We ran LAK on r2SCAN geometries on a Zn atom (bonded to 5 O; 3.72 Å from the defect) at an O vacancy holding one H (charge -1; as H on metal; the missing O was bonded to 2 In and 1 Zn; nearest metals In at 2.0 Å, In at 2.1 Å, Zn at 2.4 Å, Ga at 2.8 Å and Ga at 2.9 Å) in amorphous InGaZnO4 (remark: such values missed their lab check; a learned potential made the glass; metals trap two of the electrons, and in HSE06 such forms are almost never as stable as charge +1) and found that its ⁶⁷Zn quadrupole coupling constant (C_Q) is 21.3 MHz.